First-principles data

| crystal | symmetry | method | remark | formation energy [eV per atom] |
|---|---|---|---|---|
| Nb₂WGe₆ | C222 | HSE | - | -0.2 |
| HfIrCuAl | F4̄3m | LDA | doubtful: it includes the strain energy of another functional's geometry | -0.7 |